Au4CuGa2Sr (space group R-3m, #166) / BEEF-vdW (remark: doubtful: it includes the strain energy of another functional's geometry) / ΔEf: -0.30 eV per atom
Ni5PdSe8 (space group F-43m, #216) / r2SCAN meta-GGA / ΔEf: -0.36 eV per atom
MgAc2O4 (space group I4/mmm) / HSE06 hybrid DFT / ΔEf: -3.22 eV per atom
O8RuSr4Ti (space group Cmmm, #65) / DFT (PBEsol) / ΔEf: -2.70 eV per atom
L10 CoNi / DFT-LDA (remark: doubtful: it includes the strain energy of another functional's geometry) / ΔEf: 0.02 eV per atom
modified spinel zinc silicate / r2SCAN-L (remark: doubtful: it includes the strain energy of another functional's geometry) / ΔEf: -2.07 eV per atom [experimental value: Zn2SiO4 (R-3): formation enthalpy = -1643.1 kJ/mol (298 K)]
CdMg3O6Zn2 (space group Cm, #8) / DFT-LDA (remark: doubtful: it includes the strain energy of another functional's geometry) / ΔEf: -2.08 eV per atom
Al2As4BIn2P (space group Cm, #8) / PET-OMat-S+D3(BJ) (machine-learned potential) / ΔEf: -0.12 eV per atom
CLu8NO6 (space group Fm-3m, #225) / MACE-MPA-0 (machine-learned potential) / ΔEf: -2.58 eV per atom
Al3PAs2 (space group Cmc21) / SevenNet-0 (machine-learned potential) / ΔEf: -0.54 eV per atom
Al2Ga3Y (space group P-3m1, #164) / r2SCAN meta-GGA / ΔEf: -0.34 eV per atom
CoFe10Ni (space group P-1, #2) / TM (remark: doubtful: it includes the strain energy of another functional's geometry) / ΔEf: -0.01 eV per atom
Se4SiY5 (space group I4/m, #87) / r2SCAN meta-GGA / ΔEf: -1.90 eV per atom
Al3AuRu2 (space group P4/mmm, #123) / DFT (PBEsol) / ΔEf: -0.64 eV per atom
CrS6Ta2 (space group C2/m, #12) / r2SCAN meta-GGA (remark: doubtful: it includes the strain energy of another functional's geometry) / ΔEf: -1.13 eV per atom
SrHfP2 (space group R3m) / DFT (PBEsol) / ΔEf: -1.16 eV per atom